Computed values

Sc3S4 [No. 12] / DFT-r2SCAN / unscreened free-electron (Drude) plasma energy: 3.21 eV / minimum Drude plasma frequency over polarization directions: 2.74 eV / lowest bulk plasmon energy: 1.46 eV / transparency bandwidth above the plasmon resonance: 1.26 eV / solar-weighted absorptance of an optically thick sample: 69 % / visible light transmittance of a 10 nm film: 88 %